Relaxed structures from a DFT study of Mg at the Σ9 (114)[1-10] symmetric tilt grain boundary in fcc Rh

They can include metastable forms and reference structures, such as a clean host or a free molecule. Learned potentials proposed many of the starting structures, and made any amorphous part.

A bicrystal and its third vector (MgRh215), relaxed in r2SCAN:
216
Lattice="10.7498 0 0 5.3749 11.4019 0.0044 0 0.0094 24.5183" pbc="T T T"
Rh 3.359 2.843 0.065
Rh 6.046 2.841 0.064
Rh 8.735 2.841 0.064
Rh 11.421 2.843 0.065
Rh 6.047 10.679 0.657
Rh 8.734 10.679 0.657
Rh 11.422 10.68 0.66
Rh 14.109 10.68 0.66
Rh 3.359 6.334 1.08
Rh 6.047 6.331 1.08
Rh 8.734 6.331 1.08
Rh 11.422 6.334 1.08
Rh 2.016 1.375 1.725
Rh 4.702 1.374 1.724
Rh 7.39 1.374 1.724
Rh 10.079 1.374 1.724
Rh 2.015 4.124 2.222
Rh 4.701 4.127 2.223
Rh 7.39 4.126 2.217
Rh 10.078 4.126 2.224
Rh 6.046 8.625 2.243
Rh 8.733 8.625 2.243
Rh 11.422 8.626 2.244
Rh 14.107 8.626 2.244
Rh 6.046 11.062 3.194
Rh 8.735 11.061 3.194
Rh 11.421 11.064 3.199
Rh 14.11 11.064 3.198
Rh 4.702 6.621 3.374
Rh 7.391 6.622 3.373
Rh 10.079 6.622 3.373
Rh 12.766 6.621 3.375
Rh 3.359 2.267 3.843
Rh 6.049 2.271 3.838
Rh 8.733 2.271 3.838
Rh 11.422 2.267 3.843
Rh 4.704 9.166 4.447
Rh 10.076 9.166 4.447
Rh 7.39 9.163 4.452
Rh 12.765 9.168 4.451
Rh 6.048 4.726 4.648
Rh 8.732 4.726 4.648
Rh 3.358 4.727 4.655
Rh 11.422 4.727 4.654
Rh 2.016 0.374 5.326
Rh 4.713 0.375 5.315
Rh 7.391 0.376 5.328
Rh 10.069 0.376 5.315
Rh 6.043 7.223 5.625
Rh 8.738 7.223 5.625
Rh 11.424 7.229 5.629
Rh 14.107 7.229 5.629
Rh 2.016 2.844 6.138
Rh 4.706 2.852 6.121
Rh 7.391 2.851 6.13
Rh 10.075 2.852 6.121
Rh 6.048 9.879 6.636
Rh 8.733 9.879 6.636
Rh 11.42 9.881 6.638
Rh 14.112 9.88 6.638
Rh 4.709 5.333 6.917
Rh 7.391 5.324 6.924
Rh 10.073 5.333 6.916
Rh 12.765 5.321 6.928
Rh 0.668 0.973 7.581
Rh 3.365 0.973 7.581
Rh 6.045 0.974 7.599
Rh 8.738 0.974 7.599
Rh 4.706 7.942 7.816
Rh 7.391 7.918 7.809
Rh 10.076 7.943 7.816
Rh 12.766 7.936 7.816
Rh 3.364 3.439 8.388
Rh 6.041 3.429 8.402
Rh 8.74 3.429 8.402
Rh 11.417 3.44 8.389
Rh 7.391 10.474 8.884
Rh 10.066 10.497 8.897
Rh 12.766 10.49 8.893
Rh 15.465 10.497 8.897
Rh 3.361 6.043 9.058
Rh 6.045 6.031 9.055
Rh 8.736 6.031 9.055
Rh 11.42 6.043 9.058
Rh 7.392 1.577 10.035
Rh 6.049 8.472 10.021
Rh 8.735 8.472 10.021
Rh 11.42 8.482 10.022
Rh 14.113 8.482 10.022
Mg 2.017 1.571 10.069
Rh 4.726 1.576 10.074
Rh 10.058 1.576 10.075
Rh 4.691 4.31 10.515
Rh 7.391 4.309 10.515
Rh 10.09 4.31 10.515
Rh 12.766 4.33 10.518
Rh 6.04 10.732 11.216
Rh 8.741 10.731 11.217
Rh 11.42 10.762 11.195
Rh 14.111 10.762 11.195
Rh 3.361 6.416 11.596
Rh 6.048 6.408 11.586
Rh 8.732 6.408 11.585
Rh 11.419 6.416 11.596
Rh 3.36 2.905 12.232
Rh 6.041 2.893 12.216
Rh 8.738 2.893 12.216
Rh 11.42 2.904 12.232
Rh 4.695 8.532 12.344
Rh 7.39 8.538 12.337
Rh 10.085 8.532 12.344
Rh 12.765 8.556 12.331
Rh 2.015 0.735 12.908
Rh 4.699 0.747 12.91
Rh 7.39 0.749 12.903
Rh 10.081 0.747 12.91
Rh 12.765 5.092 13.349
Rh 4.71 5.114 13.365
Rh 7.391 5.101 13.357
Rh 10.072 5.114 13.364
Rh 6.045 10.044 13.979
Rh 8.736 10.044 13.979
Rh 11.422 10.05 13.979
Rh 14.108 10.05 13.979
Rh 2.016 2.796 14.511
Rh 4.707 2.801 14.516
Rh 7.391 2.801 14.509
Rh 10.074 2.801 14.516
Rh 6.049 7.298 14.508
Rh 8.734 7.297 14.509
Rh 11.422 7.3 14.503
Rh 14.11 7.3 14.502
Rh 2.016 0.353 15.466
Rh 4.704 0.36 15.454
Rh 7.391 0.361 15.45
Rh 10.078 0.36 15.454
Rh 3.357 4.799 15.648
Rh 11.424 4.799 15.648
Rh 6.048 4.8 15.651
Rh 8.733 4.8 15.65
Rh 4.702 9.157 16.109
Rh 7.391 9.154 16.104
Rh 10.081 9.157 16.109
Rh 12.766 9.157 16.104
Rh 3.359 2.254 16.712
Rh 6.046 2.254 16.71
Rh 8.735 2.254 16.71
Rh 11.422 2.254 16.712
Rh 4.702 6.695 16.925
Rh 7.39 6.696 16.926
Rh 10.078 6.695 16.924
Rh 12.765 6.697 16.921
Rh 6.045 11.043 17.589
Rh 8.735 11.043 17.589
Rh 11.422 11.043 17.588
Rh 14.108 11.044 17.588
Rh 2.016 4.195 17.899
Rh 4.704 4.194 17.899
Rh 7.391 4.193 17.901
Rh 10.078 4.195 17.898
Rh 6.046 8.572 18.393
Rh 8.734 8.572 18.393
Rh 11.423 8.572 18.393
Rh 14.108 8.572 18.393
Rh 2.015 1.542 18.894
Rh 4.704 1.541 18.895
Rh 7.39 1.543 18.892
Rh 10.076 1.541 18.895
Rh 3.36 6.099 19.195
Rh 6.047 6.099 19.196
Rh 8.734 6.099 19.196
Rh 11.421 6.099 19.196
Rh 7.391 10.447 19.861
Rh 10.078 10.447 19.863
Rh 12.766 10.447 19.863
Rh 15.454 10.447 19.863
Rh 3.359 3.481 20.079
Rh 6.046 3.481 20.08
Rh 8.735 3.481 20.08
Rh 11.421 3.482 20.079
Rh 4.702 7.988 20.674
Rh 7.389 7.988 20.675
Rh 10.077 7.988 20.675
Rh 12.764 7.988 20.674
Rh 0.672 0.937 21.146
Rh 3.358 0.937 21.146
Rh 6.046 0.936 21.148
Rh 8.734 0.936 21.148
Rh 4.702 5.38 21.326
Rh 7.39 5.379 21.326
Rh 10.078 5.38 21.326
Rh 12.765 5.38 21.326
Rh 2.015 2.941 22.281
Rh 4.702 2.941 22.281
Rh 7.39 2.94 22.28
Rh 10.078 2.941 22.281
Rh 6.045 9.843 22.295
Rh 8.734 9.844 22.294
Rh 11.421 9.841 22.295
Rh 14.107 9.841 22.295
Rh 3.36 7.096 22.794
Rh 6.047 7.096 22.793
Rh 8.734 7.096 22.793
Rh 11.421 7.096 22.794
Rh 2.016 0.647 23.439
Rh 4.703 0.647 23.44
Rh 7.39 0.647 23.441
Rh 10.078 0.647 23.44
Rh 4.703 4.998 23.863
Rh 7.39 4.998 23.863
Rh 10.078 4.998 23.863
Rh 12.766 4.999 23.863
Rh 4.703 8.561 24.458
Rh 7.39 8.561 24.457
Rh 10.078 8.561 24.458
Rh 12.766 8.564 24.456
